DFT results

Crystal	Theory	Currents spin polarisation towards the majority [%]
half-Heusler MnAuSn	GGA-PBEsol	94